Boltzmann equation in r2SCAN+rVV10 predicts that MgSnSb2 (No. 122) has a share of the lattice thermal conductivity that is tunnelling between modes at 300 K by the Boltzmann equation in r2SCAN of 0.97 %, a ratio of the best direction's lattice thermal conductivity to the worst's at 300 K by the Boltzmann equation in r2SCAN of 1.01, a lattice thermal conductivity in its worst direction at 300 K by the Boltzmann equation in r2SCAN of 7.88 W/(m K), a mean width of the phonons, as a share of their frequency, at 300 K by the Boltzmann equation in r2SCAN of 0.93 % and a mean lattice thermal conductivity at 300 K by the Boltzmann equation in r2SCAN of 7.90 W/(m K).